V6CoRh (#200) was studied in r²SCAN, where its avg. Bader charge (V) equals 0.60 e, its avg. Bader charge (Co) equals -1.54 e and its avg. Bader charge (Rh) equals -2.07 e. BaSr12 (#87) was studied in r²SCAN, where its product of resistivity and electron mean free path along the least favourable axis equals 35.0 ×10⁻¹⁶ Ω m² and its degree of transport spin polarisation equals 21 %. Within r2SCAN+SOC, Ge3As2P (#12) is found to have a valence-band spin splitting Δv of 0.00 meV, a linear-in-k valence-band spin-splitting parameter of 0.00 eV Å, a conduction-band spin splitting of 0.00 meV and a SOC-induced spin-splitting parameter α (conduction band) of 0.00 eV Å. Eu2RhIrSn4 (#38) was studied in r²SCAN, where its Ir 5d PDOS per atom integrated over occupied states equals 8.2, its barycentre of the filled part of the Ir 5d band referenced to the Fermi energy equals -2.64 eV, its Sn 5s PDOS per atom integrated over occupied states equals 1.3, its barycentre of the filled part of the Sn 5s band referenced to the Fermi energy equals -7.73 eV, its Sn 5p PDOS per atom integrated over occupied states equals 2.6 and its barycentre of the filled part of the Sn 5p band referenced to the Fermi energy equals -3.10 eV. Zr2PdSb (#11) was studied in r²SCAN, where its interband ε2 at 3 eV equals 15 and its interband ε2 at 5 eV equals 10. FeRh5Ir6 (#71) was studied in r²SCAN, where its product of resistivity and electron mean free path along the least favourable axis equals 11.8 ×10⁻¹⁶ Ω m². Li2CrTiO4 (Pnma) was studied in r2SCAN+U, where its hole effective mass along c equals 3.0 m_e, its b-axis hole effective mass equals 5.6 m_e and its m*h,a equals 7.5 m_e. Within r2SCAN+rVV10 shifted to the HSE06 gap, LiSiH6I (#1) is found to have a long-wavelength index of refraction of 1.63, a clamped-ion dielectric permittivity ε(∞) of 2.67, a n(589 nm) of 1.66, a long-wavelength birefringence of 0.043, a refractive-index anisotropy at 589 nm of 0.046 and a constringence of 32. Y4Bi3Sb (#13) was studied in r2SCAN+rVV10, where its plasma frequency ωp equals 2.07 eV, its rms Fermi velocity ⟨v_F²⟩^(1/2) equals 6.64 ×10⁵ m/s, its ρ·λ equals 79.0 ×10⁻¹⁶ Ω m², its min. plasma freq. equals 2.01 eV, its plasma frequency along the direction where it is highest equals 2.17 eV and its best-axis ρλ equals 72.2 ×10⁻¹⁶ Ω m². Within r²SCAN, ScCu2Sn2 (#139) is found to have a product of resistivity and electron mean free path along the least favourable axis of 22.0 ×10⁻¹⁶ Ω m². Within r²SCAN, Cs2UNb3O12 (#166) is found to have a net magnetization of 0.03 μB per atom. Within r2SCAN+rVV10, KAg3Cl4 (#121) is found to have an average volume per atom of 23.7 Å^3/atom. Within r2SCAN+U, Sr2YMn3O8 (#123) is found to have an Y 4d PDOS per atom integrated over occupied states of 1.2, a barycentre of the filled part of the Y 4d band referenced to the Fermi energy of -4.75 eV, a Mn 3d PDOS per atom integrated over occupied states of 5.0, a barycentre of the filled part of the Mn 3d band referenced to the Fermi energy of -4.31 eV, an O 2p PDOS per atom integrated over occupied states of 5.1 and a barycentre of the filled part of the O 2p band referenced to the Fermi energy of -3.85 eV. Within r2SCAN+rVV10, Ba2SnS4 (#40) is found to have a ΔHf of -1.69 eV/atom. Ca5Zn4Ga (#123) was studied in r²SCAN, where its real dielectric function ε1(633 nm) equals -3.0 and its optical dielectric constant (imaginary part, 633 nm) equals 8.7. Within r²SCAN, CaNiCuSi (#160) is found to have a bandwidth of hyperbolic dispersion of 0.51 eV and a mean ε2 over 800–2500 nm (interband only, no Drude term) of 19. Cu4Te2SeS (#121) was studied in r²SCAN, where its plasma frequency ωp equals 4.46 eV, its rms Fermi velocity ⟨v_F²⟩^(1/2) equals 5.19 ×10⁵ m/s, its ρ·λ equals 14.2 ×10⁻¹⁶ Ω m², its min. plasma freq. equals 3.71 eV, its plasma frequency along the direction where it is highest equals 4.78 eV and its best-axis ρλ equals 12.6 ×10⁻¹⁶ Ω m². Mg3AgGa (C2/m) was studied in r²SCAN, where its average volume per atom equals 19.2 Å^3/atom. Within r²SCAN, RaLa2ZnO5 (#140) is found to have an electric field gradient Vzz at Zn of -5.87 ×10²¹ V/m², a (Vxx − Vyy)/Vzz at the Zn site of 0.00, a magnitude of e²qQ/h at the Zn site of 17.3 MHz and a highest pure quadrupole resonance frequency of zinc of 5.20 MHz. Within r²SCAN, the 99Ru nuclear gamma resonance (NGR) spectrum of Zr2NbRu (#123) is found to have a δ(Ru) relative to metallic Ru of -0.04 mm/s, an e²qQ for Ru of -0.16 mm/s, an electric field gradient Vzz at Ru of -2.01 ×10²¹ V/m² and a (Vxx − Vyy)/Vzz at the Ru site of 0.00. MgZr3Cu4 (#139) was studied in r²SCAN, where its σ_abs/V for a small spherical nanoparticle in water at λ = 400–700 nm equals 18 μm²/μm³ and its σ_abs/V for a small spherical nanoparticle in water at λ = 700–1350 nm equals 7.4 μm²/μm³. K2NdAcTe4 (#10) was studied in r2SCAN+rVV10, where its effective electron mass in the b direction equals 0.46 m_e, its effective mass of electrons at an angle of 5° to the crystallographic a axis equals 0.49 m_e and its electron effective mass at 5° from the normal to the ab plane equals 0.75 m_e. Within r²SCAN, Ho7Co6Sn23 (#164) is found to have an interband ε2 at 3 eV of 22 and an interband ε2 at 5 eV of 8.7. NaErS2 (#166) was studied in r²SCAN, where its splitting of the top two valence bands equals 0.00 eV.